Computed values

Crystal, Symmetry, Case, lab value, Theory, Remark, Result
K3NaMo2O8, P-3m1, "N substituting for O (3-fold site), 1 in 24", -, r²SCAN, -, substitution energy 5.24 eV
2H-niobium disulfide, No. 194, "Gd on the Nb site, 1-in-8 replacement", -, r²SCAN+D3(BJ), doubtful, net spin moment of the cell 4.178 μB
cubic SrTiO3, Pm-3m, "Ir substituting for Sr, 1 in 8", -, AM05, doubtful: the cell's symmetry or starting geometry may have kept it from a lower structure, net spin moment of the cell 3.001 μB; largest spin moment on one atom 2.343 μB
ThZrTiO6, No. 8, -, -, GGA-PBEsol, -, transverse speed of sound in a polycrystal 3.059 km/s; elastic Debye temperature 427.6 K
K2Cd3SnP4, No. 1, "neutral interstitial Ar atom, vs. pure elements, 30 atoms/cell", -, r²SCAN, -, formation energy 2.45 eV
Sc2Pd9Te, No. 123, -, -, SevenNet-0 (machine-learned potential), -, formation energy -0.67 eV per atom
TiW4, No. 87, "(110) surface plane, slab thickness = 19.9 Å", -, r²SCAN, -, density of states within about 0.2 eV of the Fermi level 0.712 states/eV per atom
Ti4AgAu5, No. 65, -, -, r²SCAN, "doubtful: the cells may be in different spin or electronic states, so their differences needn't come from the stated change", volume 17.0 Å³ per atom
Ba4Ru3O10, Cmce, "Fe substituting for Ru (site 1 of 2), 1 in 6", -, r²SCAN+rVV10, -, density of states within about 0.4 eV of the Fermi level 0.250 states/eV per atom; spin polarisation near the Fermi level -72.96 %; net spin moment of the cell 9.999 μB; largest spin moment on one atom 1.375 μB
NaAlSn2O6, No. 146, -, -, r²SCAN, -, hole mass (harmonic mean over directions) 3.151 m_e
CuGaTe2, P3m1, -, "CuGaTe2 (chalcopyrite, I-42d): Young's modulus 60.4 GPa (ultrasound)", r²SCAN, -, density of states within about 0.4 eV of the Fermi level 0.220 states/eV per atom; shear modulus (Hill average) 21.59 GPa; Young's modulus (Hill average) 56.78 GPa; elastic constant C11 79.17 GPa; elastic constant C12 43.52 GPa; elastic constant C13 26.26 GPa
ScRhCuAl, F-43m, "(110) surface, 8.7 Å film", -, r²SCAN, -, surface energy 1.46 J/m²
ScNiGa4, No. 11, "Cd on the Ga site (2-fold site), 1-in-16 replacement", -, GAM, doubtful: it includes the strain energy of another functional's geometry, substitution energy 0.91 eV
Al3InB4Sb6As2, No. 8, -, -, r²SCAN+rVV10, -, mean distance from In to its 4 nearest neighbours 2.614 Å; mean distance from Al to its 4 nearest neighbours 2.551 Å
Rb4K2Fe2O5, No. 8, "neutral O vacancy (site 2 of 3), supercell of 26 atoms", -, r²SCAN, -, largest spin moment on one atom 3.248 μB
VGeSb, No. 129, "(100) surface plane, slab thickness = 9.0 Å", -, LDA, -, magnetic moment 0.16 μB per atom